Compound  Symmetry  Functional  Largest linear electro-optic coefficient [pm/V]  Maximum electro-optic figure of merit n³r [pm/V]  Largest electro-optic n³r normalised to the permittivity along the field [pm/V]
ZnIn2SnO6  No. 146  DFT-r2SCAN  2.16  20.0  1.29
ZnIn2Se3S  No. 1  r2SCAN and r2SCAN+rVV10  4.64  79.1  7.91
Cd3Te2Se  No. 9  r2SCAN and r2SCAN+rVV10  5.84  114  11.0
RbTlF4  Pbcm  DFT-r2SCAN  0.00  0.00  0.00
Ba2Ti6O11N2  Cm  DFT-r2SCAN  6.48  76.1  2.06
InS  No. 160  r2SCAN and r2SCAN+rVV10  2.68  43.9  4.47
BaAu2GeSe2S2  No. 5  r2SCAN and r2SCAN+rVV10  7.07  116  8.64
alpha-quartz SiO2  -  DFT-r2SCAN  0.30  1.11  0.25
Ag2CuAsO4  No. 1  DFT-r2SCAN  21.8  347  31.1
BiZnO3  No. 146  DFT-r2SCAN  7.92  129  4.45
CdC7H2O6·3H2O  P1  DFT-r2SCAN  2.26  12.1  2.20
gamma-CaSO4  No. 180  DFT-r2SCAN  0.14  0.50  0.10
P2Te2O9  No. 9  DFT-r2SCAN  4.23  27.4  1.97
SbO2F  No. 9  DFT-r2SCAN  3.22  24.7  2.77
cinnabar-type HgSe  P3221  r2SCAN and r2SCAN+rVV10  4.39  127  6.28
ordered Hg0.5Zn0.5S  No. 31  DFT-r2SCAN  9.91  182  12.4
Ca(OH)Cl  No. 186  DFT-r2SCAN  3.15  14.2  2.30
ordered Mg0.25Zn0.75S  No. 6  DFT-r2SCAN  1.23  13.7  1.68
Cd5TeS4  I-4m2  r2SCAN and r2SCAN+rVV10  3.56  52.7  5.51
Sr2MgBiSb  No. 36  r2SCAN and r2SCAN+rVV10  2.63  71.8  4.58
Sr2SeO5  I4mm  DFT-r2SCAN  2.10  11.0  1.07
CaLa2HfO6  R3  DFT-r2SCAN  4.36  38.1  1.71
2H beta-CuSCN  -  DFT-r2SCAN  2.95  46.1  7.22
ordered Ga0.75Al0.25N  No. 8  DFT-r2SCAN  0.90  10.5  1.04
γ-CaP2O6  No. 9  DFT-r2SCAN  0.36  1.41  0.24
rhombohedral NaNbO3  No. 161  DFT-r2SCAN  40.9  417  12.1
K4BaSi3O9  No. 40  DFT-r2SCAN  1.04  4.28  0.57
AgSiBO4  No. 82  DFT-r2SCAN  0.72  3.77  0.58
Bi2MgTiO6  No. 146  DFT-r2SCAN  13.5  185  6.26
ordered AgBSe0.5S1.5  No. 5  DFT-r2SCAN  2.36  51.2  5.10
clinohedrite (CaZnSiO4·H2O)  -  DFT-r2SCAN  1.42  6.83  0.93
Al2SnO4  No. 40  DFT-r2SCAN  4.23  28.4  2.22